- amorphous Al₂O₃ surface bearing 7.2 OH groups per nm², reaction O-H* + MoCl5 → O-MoCl4* + HCl at a full inhibitor layer of benzoic acid (bound by PhCOOH + OH* → C7H5O2* + H2O; 4.5 per nm²), less one molecule per cell,, 10 Pa gas pressure, 1.11 nm² cell: transition-state theory on HSE06-D3(BJ)//r2SCAN+rVV10 (remark: not checked against measurements; an unconfirmed saddle; one patch of a glass that a learned potential made; other bonds change too; the slab has a lower form; with estimated vibrations) Arrhenius activation energy for reaction from the adsorbed state (400 °C) 0.67 eV, log k (base 10, k in s⁻¹) for the surface reaction from the adsorbed state at 400 °C 6.3, log10(k_rev/s⁻¹) at 400 °C 5.6, log10 of the reaction probability at 400 °C -4.7
- clean TiN(100), Mo(CO)6 adsorbed on a full inhibitor layer of CF3COOH (bound by CF3COOH → C2O2F3* + ½ H2; 5.6 per nm²), simulation cell cross-section 1.78 nm²: rev-vdW-DF2//r2SCAN+rVV10 (remark: not checked against measurements) molecular ΔE_ads (negative for binding) -0.25 eV
- alpha-cristobalite SiO₂(101) with 4.9 surface hydroxyls per nm² present as single silanols, reaction O-H* + Ru(tmm)(CO)3 → O-Ru(CO)3(tmm·H)* (Ru(tmm)(CO)3 = tricarbonyl(trimethylenemethane)ruthenium), simulation cell cross-section 1.63 nm²: r2SCAN+rVV10 (remark: not checked against measurements) energy change of reaction from isolated reactants to adsorbed products -0.71 eV
- clean Ru(0001), reaction [C6H6O3P]* + Ru(tmm)(CO)3 → [C6H6O3P]Ru(tmm)(CO)2* + CO (Ru(tmm)(CO)3 = tricarbonyl(trimethylenemethane)ruthenium) at a full inhibitor layer of phenylphosphonic acid (bound by PhPO3H2 → PC6H6O3* + ½ H2; 1.9 per nm²), 10 Pa gas pressure, 1.57 nm² cell: transition-state theory on optB88-vdW//r2SCAN+rVV10 (remark: not checked against measurements; with estimated vibrations) Arrhenius activation energy for desorption of the gaseous product at 250 °C 0.45 eV, log10[k_des(product) (s⁻¹)] at 250 °C 10.2
- NH₂/NH-terminated amorphous Si₃N₄ (4.3 NH₂/nm², 4.3 NH/nm²), reaction [C7H5O2]* + MoO2Cl2 → Cl* + [C7H5O2]MoO2Cl at a full inhibitor layer of benzoic acid (bound by PhCOOH + NH2* → C7H5O2* + NH3; 4.3 per nm²), less one molecule per cell,, simulation cell cross-section 1.16 nm²: HSE06-D3(BJ)//r2SCAN+rVV10 (remark: not checked against measurements; its edge-sharing tetrahedra may be unusually reactive; one patch of a glass that a learned potential made; the slab has a lower form) energy change of reaction from isolated reactants to adsorbed products -0.15 eV
- clean W(110), reaction MoCl5 → MoCl4* + Cl* at a full inhibitor layer of CF3C2H4SH (bound by CF3C2H4SH → C3H4SF3* + ½ H2; 6.1 per nm²), 10 Pa gas pressure, 1.48 nm² cell: transition-state theory on r2SCAN+rVV10 (remark: not checked against measurements; an inhibitor lifts off the surface, over an unknown barrier; from a constrained structure, not a true saddle; includes a rearrangement of the surface; the final products' energy is unknown; the inhibitors move aside, over an unknown barrier; the top may be a constrained point on the way into the layer; with estimated vibrations) log10 of the site-normalized net reaction rate in s⁻¹ at 250 °C, with competing channels neglected -33.6, log10 of the site-normalized net reaction rate in s⁻¹ at 400 °C, with competing channels neglected -26.4, log10 of the site-normalized net reaction rate in s⁻¹ at 550 °C, with competing channels neglected -21.8
- clean Mo(110), reaction Si(NCO)4 → Si(NCO)3* + NCO* at a full inhibitor layer of aniline (bound by aniline → C6H6N* + ½ H2; 2.6 per nm²), less one molecule per cell,, 10 Pa gas pressure, 1.54 nm² cell: transition-state theory on optB88-vdW//r2SCAN+rVV10 (remark: not checked against measurements; with estimated vibrations) log10(k_rev/s⁻¹) at 250 °C 12.2, log10 of the site-normalized forward reaction rate in s⁻¹ at 250 °C, treating the reaction as irreversible 4.2
- Si₀.₅Ge₀.₅(100)-(2×1) slab with one H adsorbed on each atom of the surface dimers, (cyclopentadienyl)tris(dimethylamido)hafnium adsorbed, simulation cell cross-section 1.22 nm²: r2SCAN+rVV10 (remark: not checked against measurements; one random arrangement of the alloy) molecular ΔE_ads (negative for binding) -0.67 eV
- hydroxylated monoclinic ZrO2(-111), with 4.5 bridging OH per nm², carrying the product of O-H* + Mo(NMe2)4 → O-Mo(NMe2)3* + HNMe2, H2 adsorbed, simulation cell cross-section 1.33 nm²: rev-vdW-DF2//r2SCAN+rVV10 (remark: not checked against measurements; a bond of the adsorbed molecule is much longer than in the gas; includes a rearrangement of the surface; the precursor's own reaction is doubtful) molecular ΔE_ads (negative for binding) -0.17 eV
- amorphous HfO2 with 6.7 OH per nm², reaction HfCl4 → HfCl3* + Cl* at a full inhibitor layer of benzoic acid (bound by PhCOOH + OH* → C7H5O2* + H2O; 5.0 per nm²), less one molecule per cell,, 1.19 nm² cell: r2SCAN+rVV10 (remark: one patch of a glass that a learned potential made) q_Bader of the reacting O atom at the transition state -1.37 e, q_Bader of the reacting Cl atom at the transition state -0.69 e
- clean Cu(111), bis(ethylcyclopentadienyl)ruthenium adsorbed on a full inhibitor layer of 1,2-ethanedithiol (bound by ethanedithiol → C2H5S2* + ½ H2; 6.1 per nm²), simulation cell cross-section 1.48 nm²: transition-state theory on rev-vdW-DF2//r2SCAN+rVV10 (remark: not checked against measurements; with estimated vibrations) log10 k_des (k_des in s⁻¹) for desorption of the intact molecule at 150 °C 11.9
- clean Pt(111), reaction Ru(acac)3 → Ru(acac)2* + acac* (Ru(acac)3 = tris(acetylacetonato)ruthenium), simulation cell cross-section 1.67 nm²: r2SCAN+rVV10 (remark: this method missed its lab check on barriers; a higher saddle may lie on the way; its electronic state is in doubt; the adsorbed molecule has a nearly broken bond; the saddle may be that of another motion) barrier height measured from the adsorbed state 0.90 eV